cubic BAs [F-43m], (110) surface, 15.3 Å film / r2SCAN / ionization potential (IP) 5.3 eV
GaAl3As3Bi [R3m], (11-20) surface, 4.1 Å film / PBEsol / ionization potential (IP) 5.3 eV
In2Al3As5(11-20) surface [R3m], slab thickness = 4.1 Å / PBE (remark: doubtful: it includes the strain energy of another functional's geometry) / E_surf 0.5 J/m^2
1T-Sc2CCl2 [P-3m1], sheet, 1 layer / HSEsol / computed min. direct gap 2.019 eV
BiSb3O4Br4, sheet / LDA (remark: doubtful) / conduction band minimum below the vacuum level 5.1 eV
ZrTe2 [P-3m1] / PBE+D3(BJ) / length of lattice vector a 3.876 Å / lattice parameter c 6.540 Å / density 6.762 g cm⁻³ / mean nearest-neighbour distance 2.887 Å / mean interlayer d-spacing 6.540 Å [experiment: a = 3.95, c = 6.63 Å (octahedral coordination), density = 6.38 g/cm³]
SrCuNiAs2 [F222] / PBE / density 6.387 g cm⁻³ / mean nearest-neighbour distance 2.605 Å / mean Ni–neighbor distance (4 nearest neighbors) 2.435 Å / mean Cu–neighbor distance (4 nearest neighbors) 2.435 Å
AlN(001) surface [Fm-3m], slab thickness = 6.1 Å / rVV10 / conduction band minimum below the vacuum level 2.2 eV [experiment: AlN (wurtzite, P63mc): electron affinity = 1.9 eV (298 K)]
Co3Cl5Br [Cm] / rev-vdW-DF2 / E_f -0.6 eV/atom
SnSi3 [P3m1], (11-20) surface, 4.1 Å film, hydrogen-capped / SCAN (remark: doubtful: it includes the strain energy of another functional's geometry) / E_surf with the bulk solid and H2 molecules as reference states 0.130 J/m^2
PtSeTe [P3m1], Cl substituting for Te, 1 in 9 / PBE+D3(BJ) / electronic DOS in a window of about ±0.4 eV centered on the Fermi energy 0.370 states/eV per atom
GaAlPSb [R3m] / PBEsol / electronic DOS in a window of about ±0.4 eV centered on the Fermi energy 0.095 states/eV per atom
LuN(110) surface [Fm-3m], slab thickness = 10.1 Å / PBE / E_surf 2.5 J/m^2
Zn2GaAl3O8 [R-3m], neutral oxygen vacancy (V(O)) (next to 3 Al and 1 Zn), simulation box of 28 atoms / HSE06 / computed maximum gap around the Fermi energy 3.289 eV / computed gap between the highest occupied and lowest unoccupied levels 3.289 eV
TaNbO5 [P2/m], neutral oxygen vacancy (V(O)) (site 2 of 6), simulation box of 28 atoms / r2SCAN (remark: doubtful: the moment doesn't fit the electron count, so bands are partly filled on this k-mesh) / computed maximum gap around the Fermi energy 2.338 eV / computed gap between the highest occupied and lowest unoccupied levels 0.000 eV
Co4SiGe3(010) surface [Cm], slab thickness = 3.6 Å / PBEsol / vacuum work function 4.8 eV